Calculated properties

As on Ga's site near the interface of Al2O3 on As-terminated GaAs(001), 8.1 Å into the GaAs from interface 2, the lower As-terminated (001) face of GaAs against Al2O3, at a site bonded to 4 As / HSE (remark: one site in one model) / net spin moment (charge state +2): 0.00 μB / length of the As atom's shortest bond, to As (charge state +2): 2.470 Å / intrinsic atomic orbital (IAO) charge of the As atom (charge state +2): 0.30 e